Calculated properties

Mn₂Ga₂S₅ (manganese gallium sulfide) (P3̄m1, trigonal), NM calculation; rev-vdW-DF2; DOS near EF (about ±0.4 eV) 0.585 states/eV per atom; energy referenced to the solution from a ferromagnetic initial guess 591.9 meV per Mn atom
ZrCo₂SiGe (I4mm, tetragonal); GGA-PBEsol; DOS near EF (about ±0.4 eV) 0.624 states/eV per atom
Ta15Ru (Pm-3m), at 5 GPa; r²SCAN; DOS near EF (about ±0.4 eV) 1.099 states/eV per atom
Zn₄Ga₂N (zinc gallium nitride) (I4₁/amd, tetragonal), at the lattice parameters of Mg₄Ga₂N; GGA-PBEsol; DOS near EF (about ±0.4 eV) 0.277 states/eV per atom
Hf₃TiC₂O₂ (P3̄m1, trigonal); GGA-PBEsol; DOS near EF (about ±0.4 eV) 0.262 states/eV per atom
VSn₃Se₈ (vanadium tin selenide) (P3̄m1, trigonal); r²SCAN; DOS near EF (about ±0.4 eV) 0.518 states/eV per atom; spin polarization ratio near the Fermi energy 40.45 %; largest on-site spin moment 1.471 μ_B
VNb₂Mn₃ intermetallic (I4/mmm, tetragonal), at the lattice parameters of TaNb₂Mn₃; GGA-PBEsol; DOS near EF (about ±0.4 eV) 0.605 states/eV per atom
Co2Ni9As (P4/mmm); r²SCAN; DOS near EF (about ±0.4 eV) 0.963 states/eV per atom; spin polarization ratio near the Fermi energy -65.81 %; largest on-site spin moment 2.050 μ_B